crystal; symmetry; case; method; remark; result
TiN; Fm-3m; cleavage along a (100) plane doped with Pt at Ti sites, 2.79 Pt per nm² or 1 per 4 primitive cells of the plane, neutral cell, cut between atomic planes 2.12 Å apart, with Ti and N outermost on both sides; r²SCAN; -; "normal traction T_n at rigid opening δ = 0.25 Å 23.7 GPa; normal traction T_n at rigid opening δ = 0.33 Å 24.4 GPa; normal traction T_n at rigid opening δ = 0.45 Å 23.1 GPa; normal traction T_n at rigid opening δ = 0.65 Å 18.5 GPa; normal traction T_n at rigid opening δ = 0.9 Å 13.7 GPa; normal traction T_n at rigid opening δ = 1.4 Å 7.51 GPa"
FeAl; Pm-3m; cleavage along the (111) plane, cut between atomic planes 0.82 Å apart, with Fe outermost on one side and Al on the other; r²SCAN; a lower, probably false magnetic state was set aside; "normal traction T_n at rigid opening δ = 1.05 Å 34.1 GPa; normal traction T_n at rigid opening δ = 1.4 Å 25.6 GPa; normal traction T_n at rigid opening δ = 1.9 Å 16.1 GPa; normal traction T_n at rigid opening δ = 2.6 Å 7.84 GPa; normal traction T_n at rigid opening δ = 3.6 Å 2.19 GPa"
TaN; P-6m2; cleavage along a (10-10) plane doped with Mn at Ta sites, WC-type structure, 2.95 Mn per nm² or 1 per 4 primitive cells of the plane, neutral cell, cut between atomic planes 1.70 Å apart, with N outermost on one side and Ta on the other; r²SCAN; r2SCAN probably overstates the clean faces' magnetism; "normal traction T_n at rigid opening δ = 0.25 Å 40.0 GPa; normal traction T_n at rigid opening δ = 0.45 Å 50.0 GPa; normal traction T_n at rigid opening δ = 0.53 Å 50.7 GPa; normal traction T_n at rigid opening δ = 0.65 Å 49.3 GPa; normal traction T_n at rigid opening δ = 0.9 Å 40.8 GPa; normal traction T_n at rigid opening δ = 1.4 Å 13.2 GPa"
Rh; Fm-3m; cleavage through a sheet of Sn on Rh sites in the (111) plane, 4.0 Sn per nm² or 1 per 4 primitive cells of the plane, neutral cell, cut between atomic planes 2.19 Å apart; r²SCAN; -; "normal traction T_n at rigid opening δ = 0.25 Å 25.8 GPa; normal traction T_n at rigid opening δ = 0.45 Å 30.0 GPa; normal traction T_n at rigid opening δ = 0.65 Å 28.0 GPa; normal traction T_n at rigid opening δ = 0.9 Å 22.8 GPa; normal traction T_n at rigid opening δ = 1.4 Å 12.7 GPa; normal traction T_n at rigid opening δ = 2.2 Å 4.20 GPa"